third transition state in the aqueous cleavage of the Si-Si bond of Si(OH)3-Si(OH)3 (a cluster model of silicon) by water, 3 further explicit waters, in pure water, associative path; at this point: 3 H transfers | B3LYP-D4/C-PCM | length of the Si–Si bond to the leaving group 3.864 Å | unsigned wavenumber of the imaginary mode 769 cm^-1
initially bare hexagonal La2O3(0001), after adsorbing 1.7 HCl per nm², 1.20 nm² cell | HSE06//r²SCAN+rVV10 | vacuum-level shift ΔE$_{vac}$ from the unmodified surface, with the slab-interior potential as reference 0.37 eV
two-layer CdCl$_2$ slab with parallel orientation and AbC-AbC stacking order, bottom-up stacking notation, uppercase anions | rev-vdW-DF2 (remark: not checked against measurements) | interlayer gap Δz between the interfacial atomic planes 2.956 Å | in-plane rigid-layer mode frequency 16.3 cm^-1 | LB mode frequency (rigid-layer approximation) 30.6 cm^-1
Si, substitutional Te impurity adjacent to a substitutional In impurity (Te$_{Si}$–In$_{Si}$), charge 0, spin 1/2, about C3v symmetry, nucleus: Si with 3 Si at 2.33 to 2.34 Å and 1 Te at 2.61 Å, with the most spin, mean of 3 alike | PBEsol on HSE06 geometries (remark: the cell is far too small for this state) | atomic spin population (Voronoi partitioning) 0.066 electrons
hydroxylated m-HfO$_2$($\bar{1}$11) surface (OH coverage: 2.3 nm⁻² terminal, 2.3 nm⁻² bridging), band of the Ta-O stretch of O bonded to Hf and Ta (one mode per cell) at the reacting site after the step O-H* + TaCl5 → O-TaCl4* + HCl, in-plane cell area of 1.3 nm² | rev-vdW-DF2 (remark: not checked against measurements; the product may have lower forms) | infrared intensity per cell for polarization perpendicular to the surface 26 km/mol
α-Al$_2$O$_3$ (space group R$\bar{3}$c), N substituting for O adjacent to Mg substituting for Al (N$_{O}$–Mg$_{Al}$), q = 0, S = 1, approximate C1 symmetry | PBEsol on HSE06 geometries (remark: such values missed their lab check; not corrected for spin contamination) | electron spin dipole-dipole part of the fine-structure parameter D 32756 MHz | magnitude of the transverse zero-field splitting from dipolar spin-spin coupling alone 443 MHz
diffusion of the pair of substitutional S and a vacancy on Ni sites along the Σ5 (310)[001] symmetric tilt grain boundary in fluorite NiSi2 | RPBE (remark: not checked against measurements; the defect's lowest form includes an antisite, and might come apart) | segregation energy relative to the same defect in bulk NiSi$_2$ (negative = favourable) -2.44 eV
(0001) face of beta-Si$_3$N$_4$ carrying 6.0 NH$_2$ and 6.0 NH groups per square nanometer, etch step (*N)2(*NH)Si(OCH3) + HCl(g) → (*N)2(*NH)SiCl + CH3OH(g) (HCl replacing OCH3), simulation cell of 1.50 nm² | HSE06-D3(BJ)//r²SCAN+rVV10 with a CCSD(T) cluster correction (remark: r2SCAN+rVV10 missed its lab check on barriers; a higher saddle may lie on the way; the saddle may be that of another motion) | ΔE$_{TS}$ vs. isolated reactants 1.61 eV | energy barrier for the back reaction from the adsorbed product complex 1.84 eV
a-In–Ga–Zn–O with cation ratio In:Ga:Zn = 5:1:6, O atom (bonded to 1 In, 1 Ga and 2 Zn; 2.99 Å from the defect) at an O vacancy (charge +2; the missing O was bonded to 1 In, 1 Ga and 2 Zn; nearest metals Zn at 1.9 Å, Zn at 2.2 Å, Ga at 2.4 Å, In at 2.6 Å and Zn at 3.1 Å) | r²SCAN (remark: not checked against measurements; a learned potential made the glass; without the cell's charged background, about 0.2 eV higher per unit of positive charge; with the core hole its sign may differ) | O 1s XPS binding energy shift (initial-state approximation) referenced to the mean of all O sites in the defect-free film 0.81 eV | initial-state O 1s core-level shift (CLS) from the same atom's binding energy in the pristine structure 0.23 eV
amorphous SiO$_2$ with 4.1 OH groups/nm², N atom (bonded to O and Si of the surface; accepting an H bond from O) of adsorbed atomic N, surface coverage 0.69 nm⁻² | r²SCAN+rVV10 (remark: one small patch, and a learned potential made the glass; the surface is metastable, as it has a lower form; a bond of the surface opens) | adsorbate–substrate bond distance d(N–O) 1.37 Å | adsorbate–substrate bond distance d(N–Si) 1.76 Å | H···A contact length of the accepted hydrogen bond (D = O) 1.78 Å | height relative to the topmost heavy atom of the surface before adsorption -1.1 Å
solid Os(C9H12)(acac)2 (C9H12 has SMILES C1=CC2CC=CC(C1)C2), hypothetical molecular crystal isostructural with its ruthenium counterpart, space group P$\bar{1}$, 2 formula units per primitive cell | PBE0-D4//rev-vdW-DF2 (remark: the same calculation in rev-vdW-DF2 missed its lab check on differences between like compounds; melting and decomposition are ignored; this method overstates metal-organics' vapor pressures, on average over tenfold) | vapour pressure at 25 °C expressed as log₁₀(p/Pa) -2.5 | vapour pressure at 125 °C expressed as log₁₀(p/Pa) 2.6 | vapour pressure at 175 °C expressed as log₁₀(p/Pa) 4.3 | vapour pressure at 225 °C expressed as log₁₀(p/Pa) 5.6 | sublimation temperature at 1 Torr vapor pressure 386 K
Ga$_2$O$_3$ in the amorphous state, O atom (bonded to 3 Ga; 3.59 Å from the defect) (the lower in coupling of 2 such) at interstitial H (charge -1; as a hydroxyl; nearest metals Ga at 2.4 Å, Ga at 2.5 Å, Ga at 2.7 Å, Ga at 2.9 Å and Ga at 3.2 Å) | r²SCAN (remark: such values missed their lab check; a learned potential made the glass; metals trap two of the electrons; includes a lasting rearrangement of the glass) | ¹⁷O quadrupolar coupling constant C_Q -5.11 MHz | electric field gradient asymmetry parameter 0.87
B1 N1 (space group F$\bar{4}$3m), Fe substituting for B (Fe$_{B}$), defect charge -2, spin magnetic moment 3 μ$_B$ | r²SCAN | d_Fe–N (4 nearest N) 1.84 Å | radial force constant k$_r$ between Fe and each of its 4 nearest N neighbours 18.3 eV/Å²
reaction Cu(CH3)* + H* → Cu* + CH4* on Al/Cu-terminated η2-CuAl(001) (axes b < c < a) | harmonic transition-state theory on rev-vdW-DF2 (remark: this method missed its lab check on barriers; a lower minimum lies just before the saddle) | log10 of the forward rate constant in s⁻¹ at 200 °C, per site at unit coverages 1.8 | log10 of the forward rate constant in s⁻¹ at 300 °C, per site at unit coverages 3.9 | log10 of the forward rate constant in s⁻¹ at 400 °C, per site at unit coverages 5.4
orthorhombic (oIII, Pca2_1) ZrO$_2$ with 3.12% of its oxygen sites left vacant without charge compensation, biaxially strained (-2%) (001) film, Zr$_{32}$O$_{62}$ cell, single-domain reversal with O anions crossing the cation planes, through the Pbcm structure | r²SCAN+rVV10 | mean anion displacement relative to the cations 0.686 Å | path-averaged Z* per anion -1.96 e
the gas-phase dissociation Mo(CO)5(py) → Mo(CO)4(py) + CO, py: pyridine | B2GP-PLYP-D3(BJ)//ωB97X-D3(BJ) (remark: not checked against measurements) | bond cleavage energy at 0 K 1.63 eV
zircon-type HfSiO$_4$, N substituting for O (N$_{O}$), net magnetization 1 μB (q = 0), 0 μB (q = -1) | r²SCAN | ΔQ (0/-1) 2.54 amu^½ Å | peak atomic displacement for the 0/-1 charge-state pair 0.13 Å
the aqueous cleavage of the Si-Br bond of SiH2(SiH3)-Br (a cluster model of silicon after a halogen's etch) by F⁻, 3 further explicit waters, etchant at 1 mol/L, associative path | ωB97M-V/C-PCM//B3LYP-D4 (remark: this method missed its lab check; no saddle was found, so a constrained structure stands in for it) | ΔG of TS2 vs. separated reactants (Si–Br cleavage, 25 °C) -52.2 kJ/mol
clean Ge(111)-2×2 with adatoms, neutral N atom on Ge's site, 1.66 nm² cell | rev-vdW-DF2//r²SCAN+rVV10 (remark: r2SCAN+rVV10 missed its lab check; includes a rearrangement of the surface; may include the trapping of the dopant's carrier) | segregation energy from layer 6 to the adatom position, negative if favored 0.23 eV | energy change on moving the atom from the sixth atomic layer to a top-layer site that bears an adatom, negative if favourable -0.48 eV | segregation energy from the 6th to the 2nd atomic layer, negative if favorable -0.67 eV
F + Ta(CH$_3$O)$_5$ → HF + Ta(CH$_3$O)$_4$(HCHO) (abstraction, gas phase) | transition-state theory with Eckart tunneling on ωB97M-V//ωB97X-D3(BJ) (remark: not checked against measurements; in ωB97M-V at 300 °C it's limited by collisions, so only an upper bound; overstated, as the saddle lies below the reactants) | log10 of the per-collision reaction probability at 100 °C in the high-pressure limit 0.0 | log10 of the per-collision reaction probability at 200 °C in the high-pressure limit 0.0 | log10 of the per-collision reaction probability at 300 °C in the high-pressure limit 0.0 | log10 of the per-collision reaction probability at 400 °C in the high-pressure limit 0.0
bimolecular oxidative-addition reaction between Rh(CH$_2$CHCH$_2$)(CO)(g) and H$_2$S(g) producing RhH(CH$_2$CHCH$_2$)(SH)(CO)(g) | ωB97X-D3(BJ) | S–H distance in the product (broken bond) 2.82 Å | Mayer's bond order for the ruptured sulfur-hydrogen bond in the reaction product 0.04 | new Rh–S bond length in the product 2.29 Å | BO_Mayer(Rh–S) of the new bond in the product 0.99 | new Rh–H bond length in the product 1.50 Å | BO_Mayer(Rh–H) of the new bond in the product 0.92
gaseous Cr(CO)3(SMe2), name: tricarbonyl(dimethyl sulfide)chromium | ωB97M-V//ωB97X-D3(BJ) (remark: not checked against measurements; a ground state's spin is unsure) | adiabatic ionization energy 5.49 eV
tetragonal rutile SnO$_2$, Os substituting for Sn (Os$_{Sn}$), charge +3, spin 1/2, about D2h symmetry, nucleus: Os with 6 O at 1.85 to 1.89 Å, part of the defect and with the most spin | HSE (remark: transition-metal guests' couplings missed their lab check; much of the isotropic part may be the PAW potential's error; the PAW potential made test molecules' isotropic parts too large; the orbital term is left out, and may be large; the isotropic part lacks core polarization; in a test radical the isotropic part was over 25% off the all-electron value) | ¹⁸⁹Os HFC constant a$_{iso}$ -235 MHz
gas-phase reaction Al(CH3)Br2 → AlBr + CH3Br | transition-state theory on ωB97M-V//PBE0-D3(BJ) with Lindemann falloff (remark: this method missed its lab check on main-group rates; the program warned about an electronic state) | base-10 logarithm of the reaction rate constant in s⁻¹ at 300 °C in N$_2$ at 100 Pa -24.5